DFT results

When Rb2IF (P4/nmm) is calculated with r2SCAN+rVV10, the electron effective mass is 0.40 m0. When YSc3(BO3)4 (P-1) is calculated with r2SCAN, the electron effective mass is 1.90 m0. When HfO2 (P21212) is calculated with r2SCAN, the electron effective mass is 0.86 m0. When Pu(BH4)3 (Fm-3c) is calculated with r2SCAN, the electron effective mass is 25.00 m0.